amorphous InGaZnO4 of low density (4.75 g/cm³), Zn atom (bonded to 4 O; 3.54 Å from the defect) at an O vacancy holding one H (charge +1; as H on metal; the missing O was bonded to 2 In, 1 Ga and 1 Zn; nearest metals Zn at 2.1 Å, Ga at 2.2 Å, In at 2.6 Å, In at 2.7 Å and Ga at 3.3 Å) / HSE06 on r2SCAN geometries (remark: such values missed their lab check; a learned potential made the glass) / ⁶⁷Zn quadrupole coupling constant (C_Q) 35.3 MHz